Calculated properties

bimolecular gas-phase exchange ZrCl4 + SiF4 → ZrCl3F + SiClF3 by transition-state theory with Eckart tunneling on ωB97M-V//ωB97X-D3(BJ) (remark: not checked against measurements; part of the path wasn't followed, so the barrier may be higher) => log10 k at 100 °C (high-pressure limit, k in cm³ molecule⁻¹ s⁻¹) -23.1, log10 k at 200 °C (high-pressure limit, k in cm³ molecule⁻¹ s⁻¹) -21.1, log10 k at 300 °C (high-pressure limit, k in cm³ molecule⁻¹ s⁻¹) -19.8, log10 k at 400 °C (high-pressure limit, k in cm³ molecule⁻¹ s⁻¹) -18.9
the gas-phase protolysis MoO2Cl2 + HBr → MoO2BrCl + HCl by transition-state theory with Eckart tunneling on CCSD(T)//ωB97X-D3(BJ) (remark: the same calculation in ωB97M-V missed its lab check on rates; its basis overbinds saddles with such heavy atoms, so the barrier is probably too low) => log10 k at 100 °C (high-pressure limit, k in cm³ molecule⁻¹ s⁻¹) -20.4, log10 k at 200 °C (high-pressure limit, k in cm³ molecule⁻¹ s⁻¹) -18.9, log10 k at 300 °C (high-pressure limit, k in cm³ molecule⁻¹ s⁻¹) -17.9, log10 k at 400 °C (high-pressure limit, k in cm³ molecule⁻¹ s⁻¹) -17.2
β-Ga2O3 (space group C2/m), Zr on Ga's site next to interstitial H, charge 0, on the Ga site with 6 O at 1.94 to 2.07 Å, atom: O with 3 Ga at 1.87 to 1.88 Å, 2.3 Å from the defect by PBEsol ΔSCF on r²SCAN geometries (remark: such values missed their lab check) => O 1s BE shift referenced to the same crystallographic site in the pristine host -0.41 eV, ΔEB(O 1s) relative to the perfect-crystal O site average -0.31 eV
H2O* + Cl* ⟶ HCl* + OH* on the mixed Ni-Si termination of NiSi(010) with axes b < a < c by rev-vdW-DF2 (remark: this method missed its lab check; the top lies below the separated reactants or products) => transition-state energy relative to the separately adsorbed reactants 0.41 eV
rhombohedral BaO3Ti, gold atom occupying a barium lattice site by DD-RSH-CAM (remark: this method missed its lab check) => lowest stable charge state -1 e
amorphous In-Zn-O with In:Zn = 1:2, In atom (bonded to 5 O; 3.94 Å from the defect) at an O vacancy holding one H (charge -1; as H on metal; the missing O was bonded to 3 Zn; nearest metals Zn at 1.7 Å, Zn at 1.7 Å, Zn at 2.8 Å, Zn at 3.1 Å and In at 3.1 Å) by r²SCAN (remark: not checked against measurements; a learned potential made the glass; it may ionize in a larger cell; metals trap two of the electrons, and in HSE06 such forms are almost never as stable as charge +1; includes a lasting rearrangement of the glass; without the cell's charged background, about 0.2 eV higher per unit of positive charge; with the core hole its sign may differ) => initial-state In 1s core-level binding energy shift relative to the In average in the defect-free film -0.20 eV, initial-state In 1s core-level shift (CLS) from the same atom's binding energy in the pristine structure -0.70 eV
amorphous InGaZnO4, In atom (neighbours O at 2.08, 2.12, 2.15 and 2.16 Å; nearest metal Zn at 3.12 Å; 2.91 Å from the defect) with the most spin in its sphere at an O vacancy holding one H (charge 0; as H on metal; the missing O was bonded to 3 In; nearest metals In at 2.0 Å, In at 2.2 Å, In at 2.3 Å, Zn at 3.1 Å and In at 3.1 Å) by HSE06 on r²SCAN geometries (remark: not checked against measurements; a learned potential made the glass; the structure isn't a minimum in HSE06; it may ionize in a larger cell; this method's Ga and In couplings were 30 to 70% too small in two measured radicals; the isotropic part lacks core polarization; this form is never the stable one in HSE06) => ¹¹⁵In isotropic hyperfine coupling constant 2536 MHz, ¹¹⁵In HFCC (smallest-magnitude principal component) 2463 MHz, second-strongest principal hyperfine coupling to the indium-115 nucleus 2467 MHz, ¹¹⁵In hyperfine coupling tensor principal component (largest in magnitude) 2678 MHz
Y/P co-substituted Pca2₁ HfO2 (Y on 3.12% of cation sites, P on 3.12% of cation sites), σ = 0, one Hf30YPO64 SQS supercell, coherent polarization reversal with polar/spacer layer exchange by PBEsol (remark: not checked against measurements) => energy difference between the reversed and initial states at fixed dopant positions 3.9 meV per formula unit, half of the polarisation reversal 2P_s along the c-axis 44.5 μC/cm²
alpha-Al2O3 (space group R-3c), C on Al's site next to Zn on Al's site, charge +2, spin 1, about C1 symmetry, nucleus: O with 4 Al at 1.88 to 2.05 Å, 4.48 Å from the atom with the most spin by r²SCAN on HSE06 geometries => net unpaired spin inside the atomic Voronoi polyhedron 0.196 electrons
hexagonal Re (space group P63/mmc, No. 194), self-supporting film (orientation (0001), thickness 2.9 nm), thickness of 13 atomic planes by RPBE on rescaled r²SCAN geometries (remark: this method missed its lab check on elements' work functions) => electron work function 4.76 eV
m-HfO2, complex formed by a zirconium atom occupying a hafnium lattice site and a nitrogen atom occupying an oxygen lattice site, charge 0, spin 1/2, on the O site with 3 Hf at a mean 2.08 Å, about C1 symmetry, nucleus: Hf with 6 O at 2.06 to 2.26 Å and 1 N at 2.11 Å, 2.11 Å from the atom with the most spin by HSE06 (remark: this charge is never the stable one; the isotropic part lacks core polarization) => ¹⁷⁷Hf HFC principal value Aii (lowest in magnitude) -19.1 MHz, intermediate-magnitude principal value of the ¹⁷⁷Hf hyperfine tensor -23.5 MHz, ¹⁷⁷Hf principal hyperfine coupling constant (largest in magnitude) -24.6 MHz
amorphous In-Ga oxide (In:Ga = 1:5), O atom (bonded to 3 Ga at 1.86 to 2.03 Å), defect-free, quenched sample 6 by r²SCAN (remark: such values missed their lab check; a learned potential made the glass) => ¹⁷O quadrupole coupling constant (C_Q) 4.12 MHz, EFG asymmetry parameter η 0.27
silicon-rich a-SiN:H ([H] = 13 at.%, cell composition Si52N56H16), reaction Si-H + NH3 → Si-NH2 + H2 of one molecule with one Si-H bond, at one 1.48 Å bond picked as typical, with the attacked Si bonded to H at 1.48, N at 1.75, N at 1.77 and Si at 2.41 Å, and the leaving H to 1 Si by PBE0-D3(BJ) on r²SCAN+rVV10 geometries (remark: not checked against measurements; the glass is a bond-switching model; other bonds change too) => reactant complex energy with respect to the isolated molecule and the empty glass -0.72 eV
gaseous Ru(allyl)Br(CO)3, name: (allyl)bromotricarbonylruthenium by binary-encounter-Bethe (BEB) theory on G0W0 levels//ωB97X-D3(BJ) (remark: not checked against measurements) => total ionization cross section at an incident electron energy of 70 eV 27.0 Å², total ionization cross section at an incident electron energy of 100 eV 26.5 Å², total ionization cross section at an incident electron energy of 200 eV 21.4 Å², total ionization cross section at an incident electron energy of 500 eV 12.8 Å², total ionization cross section at an incident electron energy of 1000 eV 7.81 Å²
CHCHN adsorbed on Co/Si-terminated CoSi2(110) by rev-vdW-DF2 (remark: this method missed its lab check) => formation energy (gas-phase references: CH4, NH3, H2) 1.89 eV
bare (110)-oriented Mo, band of the skeletal bend at N bonded to two C and two Mo (mixed with the antisymmetric Mo-N stretch of N bonded to two C and two Mo; the lower in wavenumber of 2 such; one mode per cell) at the reacting site after the step SiMe3(NMe2) → SiMe3* + NMe2*, A_cell = 1.1 nm² by r²SCAN+rVV10 (remark: such values missed their lab check in r2SCAN+rVV10; the product may have lower forms) => ω_harm 386 cm⁻¹, ω_harm (D in place of H) 347 cm⁻¹
4H-CSi (space group P63mc, No. 186), complex formed by a silicon monovacancy and a titanium atom occupying a silicon lattice site, first defect on the hexagonal (h) and second on the cubic (k) Si site, net magnetic moment 2 μB when the charge is -2 and 1 μB when it is -3 by HSE06 (remark: such values missed their lab check) => relaxation energy in charge state -2, from the equilibrium geometry of charge state -3 0.38 eV, SHR in charge state -2, from the geometry of charge state -3 6.9, ħω_eff, charge state q = -2, along the -2/-3 configuration coordinate 48 meV, relaxation energy in charge state -3, from the equilibrium geometry of charge state -2 0.37 eV, SHR in charge state -3, from the geometry of charge state -2 6.5, ħω_eff, charge state q = -3, along the -2/-3 configuration coordinate 48 meV
excess Zn atom in non-crystalline Na2Si2O5, midgap Fermi level by PBEsol on r²SCAN geometries (remark: not checked against measurements; a learned potential made the glass) => energetically favoured charge state 2 e
amorphous Ga-Zn oxide (Ga:Zn = 1:1), O atom (neighbours Ga at 1.89 Å (which has 5 O), Ga at 1.91 Å (5 O), Zn at 2.09 Å (4 O), Zn at 2.32 Å (5 O); 3.71 Å from the defect) at an O vacancy (charge +2; the missing O was bonded to 1 Ga and 3 Zn; nearest metals Ga at 2.1 Å, Zn at 2.7 Å, Zn at 2.8 Å, Zn at 2.9 Å and Ga at 3.2 Å) by r²SCAN (remark: such values missed their lab check; a learned potential made the glass; includes a lasting rearrangement of the glass; the sign means little, as η is near 1) => ¹⁷O quadrupole coupling constant (C_Q) 4.94 MHz, EFG asymmetry parameter η 0.88
gaseous RhH(EtCp)(PH2) by ωB97X-D3(BJ) => magnitude of the dipole moment 2.78 D
InAlP2 (P-4m2) with Si on 12.5% of the Al sites (1.4×10²¹ cm⁻³), ordered alloy, periodic array of neutral dopants, at the undoped r2SCAN lattice, no spin-orbit coupling by r²SCAN (remark: the same calculation in HSE06 missed its lab check) => electron optical mass parallel to c for the rigid-band host at equal carrier concentration 0.370 m0, Drude effective mass transverse to the c axis of the dopant-free host with the same number of electrons in rigid bands 0.497 m0
ZnO(0001) (wurtzite, hydroxylated, 5.6 bridging OH/nm²), C atom (in C5H13InNO; bonded to 2 H and 2 C) of the adsorbed product of the step O-InMe(dmp)* + H2O → O-In(OH)(dmp)* + CH4 (earlier: InMe2(dmp) binds at O-H and loses Me as CH4; dmp = 3-dimethylaminopropyl), at a coverage of 0.92/nm² by r²SCAN ΔSCF on r²SCAN+rVV10 geometries (remark: its lab check passed, but had no case like this; the slab has an unscreened polarization field; the slab's own field lowers the top's lines by roughly 0.2 eV against the substrate's; the product may have lower forms) => binding energy Eb of the carbon 1s level with respect to the vacuum level of the surface without adsorbates (calibrated to one measured line) 288.71 eV
triclinic Ge4S3Se (space group P-1, No. 2), copper atom occupying a germanium lattice site, ordered alloy, Wyckoff site 2i with 2 S and 1 Se neighbors at an average distance of 2.48 Å, chemical potentials of the pure elements by rev-vdW-DF2 with HSE06 band edges (remark: not checked against measurements) => midgap formation energy 0.42 eV, energetically most favorable charge state, Fermi level halfway between VBM and CBM -1 e
amorphous In-Zn-O with In:Zn = 1:3, O atom (bonded to 2 In and 2 Zn; 3.31 Å from the defect) at interstitial H (charge -1; as H on metal; nearest metals Zn at 1.6 Å, In at 1.9 Å, Zn at 2.7 Å, Zn at 3.0 Å and Zn at 3.1 Å) by r²SCAN (remark: such values missed their lab check; a learned potential made the glass; usually not the lowest form at this charge) => ¹⁷O quadrupole coupling constant (C_Q) 1.92 MHz, EFG asymmetry parameter η 0.74